According to transition-state theory on rev-vdW-DF2//r2SCAN+rVV10, the etch step F2(g) → F (on a further Si and a further Ge) + F (on its neighbour Ge), with the surface's Si-Ge parted (the first reaction of F2 near the Ge-Ge back bond of (*Ge)2(*SiF)GeF) on Si0.5Ge0.5(100)-(2×1), with one F on each dimer atom (1.22 nm² cell) (remark: r2SCAN+rVV10 missed its lab check on barriers; another bond may react more easily; one random arrangement of the alloy) has a common logarithm of the reaction frequency per free site in s⁻¹ at 250 °C, gas supplied at 1 Torr of 4.4 and a common logarithm of the reaction frequency per free site in s⁻¹ at 600 °C, gas supplied at 1 Torr of 4.0. At the r2SCAN+rVV10 level, a brookite TiO2 supercell of 16 formula units with 2 Ti replaced by Al and 1 O removed (stress-free P1 structure, one SQS configuration) (remark: not checked against measurements; the brookite cell's phonons weren't tested) shows an average distance from Ti to its bonded neighbors of 1.936 Å, a Ti effective coordination number of 5.6, an average distance from Al to its bonded neighbors of 1.842 Å and an Al effective coordination number of 4.9. At the HSE06 (partly with r2SCAN force constants) + T-matrix and Boltzmann transport level, Ni_i in C (Fd-3m) (neutral charge state) (remark: the same calculation in r2SCAN missed its lab check; rough, as it's largely extrapolated to long waves; from a small supercell, whose images affect the defect strongly; rough, as an atom is too loosely held to be harmonic) shows a kL (300 K, defect conc. 1e21 cm⁻³) of 90.2 W/(m·K). According to DD-r2SCAN, the (B_Si–H_i) defect complex in beta-Si3N4 (P63/m) (lowest-energy configuration for each charge state) (remark: not checked against measurements) has a relaxation volume in charge state 0 of -1.4 Å³, a formation energy sensitivity to equibiaxial tensile strain in the (001) plane for the defect with charge 0, ∂E_form/∂ε of -71 meV/%, a minimum ∂E_form/∂ε over orientations, uniaxial tension along [100] with lateral relaxation, charge state 0 of -63 meV/% and a highest slope of formation energy vs. tensile strain among defect orientations, uniaxial stress along [100], charge 0 of 47 meV/%. At the ωB97M-V//ωB97X-D3(BJ) level, gaseous InMe2(SMe) (name: (methanethiolato)dimethylindium) (remark: not checked against measurements) shows an ionization energy without geometry relaxation of 8.55 eV, an IE_ad of 8.03 eV, an adiabatic electron affinity EA_ad of 0.54 eV and a vertical detachment energy of the anion of 1.39 eV. According to r2SCAN+rVV10, the reaction O-H* + O-HfCl3* → (O)2HfCl2* + HCl (later ligand exchange; following O-H* + HfCl4 → O-HfCl3* + HCl; the grafted Hf is bonded to two O and one OH of the surface) on hydroxylated monoclinic ZrO2(001), with 7.5 bridging OH per nm² (1.07 nm² cell) (remark: the saddle may be that of another motion) has a transition-state interatomic distance of the H–Cl bond made in the reaction of 1.29 Å, a R(O-H) in the transition-state geometry, bond broken of 4.36 Å, a R(Zr-Cl) in the transition-state geometry, bond broken of 6.03 Å, a R(Hf-Cl) in the transition-state geometry, bond broken of 2.91 Å and a lower bound on ν_imag at the transition state of 162 cm^-1. At the PBE0-D3(BJ) level, gaseous In(CH2tBu)Cl2 shows a d(In-C), centre to ligand of 2.145 Å, a d(In-Cl), centre to ligand of 2.333 Å, an intrinsic atomic orbital charge on the central In of 0.95 e and a QTAIM atomic charge q(In) at the central atom of 1.43 e. According to B2GP-PLYP-D3(BJ)//ωB97X-D3(BJ), the electron-induced dipolar dissociation of gaseous ClO2F into O⁻ and ClOF⁺ (remark: not checked against measurements) has a thermochemical threshold at 0 K of 12.38 eV.